Simulation summary

* gas-phase dissociative electron attachment e⁻ + BCl(OiPr) → B(OiPr) + Cl⁻: B2GP-PLYP-D3(BJ)//ωB97X-D3(BJ) (remark: not checked against measurements) thermochemical threshold energy at 0 K -0.34 eV
* polar orthorhombic (Pca21) Hf0.5Zr0.5O2 with Mg on 3.12% of the cation sites and compensating vacancies on 1.56% of the O sites, stress-free, one quasi-random Zr16Hf15MgO63 cell, lowest unconstrained path found for polarization reversal in 32 formula units: r²SCAN+rVV10 volume per cation site (at the transition state) 33.42 Å³, calculated band gap (at the transition state) 4.52 eV
* the gas-phase dissociative ionization e⁻ + Mg(OH)(OtBu) → Mg(OtBu) + OH⁺ + 2 e⁻: PBE0-D3(BJ)//ωB97X-D3(BJ) (remark: not checked against measurements) thermochemical threshold energy at 0 K 17.32 eV
* Si, v_Si-As_Si pair, spin-polarized, total moment 0 μB at charge state +1 and 1 μB at charge state 0: HISS (remark: such barriers missed their lab check, and real ones can be far lower) classical capture barrier from the configuration-coordinate curves (hole capture at charge 0) 0.04 eV, Marcus capture barrier (hole capture at charge 0) 0.02 eV